| crystal | system | method | lowest principal value of the elastic dipole (positive if it expands the crystal) (charge +1, Fermi level at the valence band top) [eV] | middle principal value of the elastic dipole (positive if it expands the crystal) (charge +1, Fermi level at the valence band top) [eV] | highest principal value of the elastic dipole (positive if it expands the crystal) (charge +1, Fermi level at the valence band top) [eV] |
|---|---|---|---|---|---|
| elemental silicon | Sc(Si), most stable geometry for each charge state | DD-r2SCAN | -10.2 | 9.9 | 9.9 |